{"compound": "MgCd2Zn2O5", "space_group": "Cc", "method": "PBEsol", "energy relative to the Imm2 order [meV/atom]": 4.050}